First-principles data

## Bi2SeSTe in Cm
LDA (VWN) results
remark: doubtful: it includes the strain energy of another functional's geometry
enthalpy of mixing ΔH_mix from the R-3m end members Bi2Se2Te and Bi2S2Te: -0.091 meV/atom